DFT results

| Compound | Case | Theory | Remark | Result |
|---|---|---|---|---|
| solid Cu(C11H19O2)(C8H18Si2) (C11H19O2 has SMILES CC(C)CC(=O)C=C([O-])C(C)(C)C, C8H18Si2 has SMILES C[Si](C)(C)C#C[Si](C)(C)C) | P21/c molecular crystal with 4 formula units in the primitive unit cell | rev-vdW-DF2 | this method missed its lab check on differences between like compounds; this functional's sublimation energies depend on the pseudopotentials | electronic sublimation energy (no vibrational corrections) 143.8 kJ mol⁻¹; enthalpy of sublimation at 298 K 139.9 kJ mol⁻¹; intermolecular cohesive energy (molecules fixed in their crystal conformation) 152.0 kJ mol⁻¹; monomer relaxation energy E(optimized) − E(crystal geometry) -8.2 kJ mol⁻¹ |
| SiF3I* -> SiF3* + I* on PtSi(011) with Si termination, in the b < a < c setting | - | harmonic transition-state theory on rev-vdW-DF2 | this method missed its lab check on barriers | log10 of the forward rate constant in s⁻¹ at 200 °C 9.0; log10 of the forward rate constant in s⁻¹ at 300 °C 9.6; log10 of the forward rate constant in s⁻¹ at 400 °C 10.0; log10 of the reverse reaction rate per site in s⁻¹ at unit coverages and 300 °C -3.5; log10 of the fraction of gas-phase collisions with the surface that lead to reaction at 300 °C -4.0 |
| splitting of chemisorbed CH3C(CH)N into adsorbed CH3C(C)N and a hydrogen adatom on Al-terminated Al3Ta(110) | - | RPBE//rev-vdW-DF2 | not checked against measurements | energy of reaction with all species adsorbed separately 0.61 eV |
| Ni in place of one Nb atom 0.7 Å below the Si-terminated NbSi2(10-12) surface | - | r2SCAN+rVV10 on rescaled rev-vdW-DF2 geometries | the same calculation in rev-vdW-DF2 missed its lab check on pure metals | ΔE_subst with ferromagnetic Ni(s) as source and Nb(s) as sink 0.93 eV; solute segregation energy (zero at the corresponding site 4.1 Å deep, negative where this site is more stable) -1.74 eV |